Calculated properties

With DFT-PBE, we obtain for TiHfSrBaO6 (space group Pmmm) (remark: doubtful) a directional harmonic mean hole mass ⟨1/mh*⟩⁻¹ of 1.237 mₑ.
With SCAN, we obtain for the (11-20) GaInPAs surface (space group R3m) (8.3 Å thin film) a calculated bandgap energy of 1.37 eV.
Calculations on the (111) surface of K2S (space group Fm-3m) (8.5 Å film) with DFT-r2SCAN yield an electron affinity χ of 0.81 eV.
Calculations on a neutral Fe vacancy defect in MnP-type FeP (space group Pnma) (32-site supercell, μ_Fe at the Fe-rich limit) with MACE-MPA-0 (machine-learned potential) yield a formation enthalpy of 1.66 eV.
With r²SCAN+rVV10, we obtain for Sn2Mo2S5Se3 (space group Cm) a volume per atom of 22.8 A^3/atom.
Calculations on the (0 1 0) GaIn2AsP2 surface (space group Cc) (12.3 Å thin film) with r²SCAN+D3(BJ) yield a specific surface energy of 0.83 J/m2.
Calculations on the (001) surface of MoAlB MAB phase (space group Cmcm) (6.2 Å film) with PET-OMat-S (machine-learned potential) yield a specific surface energy of 2.65 J/m2.
Calculations on HfZnCu2S4 (space group I-4) with DFT-PBEsol yield a lattice parameter a of 5.334 Å and a unit-cell parameter c of 10.81 Å.